{"compound": "low-density non-crystalline InGaZnO₄ (mass density 5.24 g/cm³)", "system": "O atom (bonded to 1 In, 1 Ga and 1 Zn; 3.19 Å from the defect) at an O vacancy holding one H (charge -1; as H on metal; the missing O was bonded to 1 Ga and 2 Zn; nearest metals Zn at 1.3 Å, Zn at 1.6 Å, Ga at 1.7 Å, In at 3.1 Å and Zn at 3.5 Å)", "method": "HSE06 on r2SCAN geometries", "remark": "such values missed their lab check; a learned potential made the glass; metals trap two of the electrons, and in HSE06 such forms are almost never as stable as charge +1", "¹⁷O NMR quadrupolar coupling parameter C_Q [MHz]": 5.06}